Calculated properties

## trigonal divanadium nitride (P-31m), chromium impurity atoms dissolved, chemical potentials bounded by the elemental phases or spontaneous vacancy formation, competing compounds not considered
RPBE on r2SCAN geometries results
remark: the same calculation in r2SCAN missed its lab check
equilibrium activation energy for diffusion by the V vacancy mechanism, relative to its most stable site (V-rich limit): 4.78 eV
equilibrium Ea for V-vacancy-assisted diffusion from the ground-state site, N-rich: 3.50 eV

## hexagonal vanadium mononitride (P-6m2), beryllium impurity atoms dissolved, chemical potentials bounded by the elemental phases or spontaneous vacancy formation, competing compounds not considered
RPBE on r2SCAN geometries results
remark: the same calculation in r2SCAN missed its lab check; a structure wasn't relaxed in its final electronic state; this route is in doubt
equilibrium activation energy for diffusion by the V vacancy mechanism, relative to its most stable site (V-rich limit): 6.68 eV
equilibrium Ea for N-vacancy-assisted diffusion from the ground-state site, V-rich: 4.68 eV
equilibrium Ea for V-vacancy-assisted diffusion from the ground-state site, N-rich: 3.41 eV
equilibrium activation energy for diffusion by the N vacancy mechanism, relative to its most stable site (N-rich limit): 9.19 eV